At the r²SCAN level, the (100) surface of tetragonal TiNb3C2N2 (I4/mmm) (8.8 Å thick film) shows a theoretical band gap of 0.0 eV.
At the WC level, tetragonal magnesium telluride (P42/mnm) (remark: doubtful: it includes the strain energy of another functional's geometry) shows a formation energy of -0.8 eV per atom. Experimentally, MgTe (phase not stated) has a formation enthalpy of -209.3 kJ/mol (298.15 K).